Simulation summary

Crystal	Symmetry	Functional	Theoretical least direct gap by G0W0 with spin-orbit coupling [eV]	Theoretical excess of the least direct gap over the band gap by G0W0 with spin-orbit coupling [eV]
CdBa2S2F2	P42/nmc	G0W0@r2SCAN (with r2SCAN's spin-orbit coupling added)	4.04	0.00
Zn4Cd4S7	F-43m	G0W0@r2SCAN (with r2SCAN's spin-orbit coupling added)	2.41	0.14